La2 Mg1 O6 Si1 (space group R-3), element: O, temperature: 1200, vacancies: 4; PET-MAD corrected by r2SCAN+U, by classical dynamics; log10 of O's tracer diffusion coefficient (or its upper limit) at 1200 K with 4% of its sites empty, in dynamics under a potential corrected by DFT -6.80 cm²/s; log10 of O's ionic conductivity (or its upper limit) at 1200 K with 4% of its sites empty, in dynamics under a potential corrected by DFT -1.34 S/cm; activation energy of O's diffusion with 4% of its sites empty, in dynamics under a potential corrected by DFT 0.75 eV